DFT results

Compound & Case & Functional & Remark & Result \\
\hline
loss of one F atom from adsorbed AlFI$_{2}$ to the Al/Ir-terminated IrAl(110) surface, leaving AlI$_{2}$* and F* & - & optB88-vdW//rev-vdW-DF2 & this method puts whole depositions too far uphill & ΔE$_{rxn}$ (species adsorbed separately) 1.27 eV \\
bare (100) face of TiN & reaction AcOH → OAc* + H* (by O-H scission, with the H going to the surface's N; AcOH = acetic acid), 1.16 nm² cell & RPBE//r2SCAN+rVV10 & not checked against measurements & reaction energy to the adsorbed products, relative to the separated reactants -0.71 eV \\
reaction MoHCp2* → MoH(Cp)* + (Cp)* on Si-terminated Mo3Si(110) & - & rev-vdW-DF2 & this method puts whole depositions too far uphill & ΔE$_{rxn}$ (species adsorbed separately) -1.16 eV \\
B/P co-doped amorphous silica (3 B and 2 P per 14 Si, Si$_{28}$B$_{6}$P$_{4}$O$_{75}$ supercell) & reaction P-O + NH3 → P-NH2 + H-O of one molecule with one P-O bond, at one 1.58 Å bond picked for a low transition state and for a low product, with the attacked P bonded to 4 O, and the leaving O to 1 P and 1 Si at an angle of 122° to the bond & r2SCAN on r2SCAN+rVV10 geometries & the same calculation in r2SCAN+rVV10 missed its lab check on reaction energies; the glass is a bond-switching model; other bonds change too & reaction energy relative to the gas-phase molecule and the pristine glass (negative = exothermic) -0.45 eV \\